First-principles data

According to r²SCAN, Zr2GaO (P63/mmc) has a ΔEf of -1.56 eV atom⁻¹.
At the r²SCAN level, CoGaHNd (P4/nmm, tetragonal) shows a V/N of 15.8 Å³/atom.
At the r²SCAN+rVV10 level, Cu2HgO4 (I41/a, tetragonal) shows a V/N of 10.9 Å³/atom.
At the r²SCAN level, the (10-2) surface of LiAg5Cd4 (P-1) shows an electron work function of 4.28 eV.
At the r²SCAN level, the (001) surface plane of AsO3Pr (P21/m, monoclinic) shows a surface energy γ of 0.61 J m-2.
At the r²SCAN level, the (110) surface plane of CdHgMg2S4 (I-42m, tetragonal) (remark: perhaps lowered by a distortion) shows a surface energy γ of 0.60 J m-2.
Experiment gives Ca3V2O8 (II, trigonal, R3c) a density of 3.177 g/cm³ (X-ray). According to r²SCAN, Ca3V2O8 (R-3m) has a calculated density of 3.22 g/cm³, a formation energy ΔEcp relative to the most competing phases of 37 meV per atom and an E_coh per atom of 5.99 eV atom⁻¹.
At the r²SCAN level, the (213) surface plane of As2Ca4Se (I-42d, tetragonal) shows a surface energy γ of 0.78 J m-2.
According to r²SCAN, Al2Pd5Pt5 (C2/m, monoclinic) has a calculated density of 14.62 g/cm³, a formation energy ΔEcp relative to the most competing phases of 27 meV per atom, an E_coh per atom of 5.14 eV atom⁻¹ and an electronic DOS g(EF) of 0.70 per eV per atom.
According to TDDFT on the F centre (PBE0, in an embedded cluster), PbFCl-type BaFI has an average TD-DFT excitation energy of the F-center absorption band of 2.31 eV, a photon energy hν of the lowest F-centre band component (TDDFT) of 2.27 eV and a F-center band splitting (TDDFT) of 0.10 eV.
According to r²SCAN+rVV10, GeS3Y4 (R-3m, rhombohedral) has a V/N of 22.1 Å³/atom.
At the r²SCAN level, Dy8In4Si7 (Amm2, orthorhombic) (no spin) shows a calculated density of 7.63 g/cm³ and an electronic DOS g(EF) of 0.307 per eV per atom.